First-principles data

## hydroxylated α-cristobalite SiO2(101) (single silanols, 4.9 OH/nm²), reaction O-H* + B(OiPr)3 → O-B(OiPr)2* + iPrOH (first ligand exchange), periodic cell with a 1.63 nm² cross section
HSE06-D3(BJ)//r²SCAN+rVV10 results
computed E_LUMO − E_HOMO of the thin slab before the step (surface states counted): 7.75 eV
vacuum-aligned highest occupied eigenvalue of the initial slab: -9.19 eV
energy of the slab's lowest unoccupied state relative to the vacuum level before reaction: -1.44 eV
computed E_gap (thin slab, incl. surface states, TS): 6.40 eV
computed band gap of the thin slab after the reaction step (surface states included, any gas-phase product removed): 6.87 eV
E_HOMO − E_vac of the slab after the reaction step with any gaseous product removed: -7.92 eV